Computed values

Ba2TiSnO6 (P4/mmm, no. 123)
functional: DFT (PBEsol)
remark: doubtful
electron band mass: 0.66 m_0

Sr2TiSnO6 (Fm-3m, no. 225)
functional: DFT (PBEsol)
remark: doubtful
electron band mass: 3.01 m_0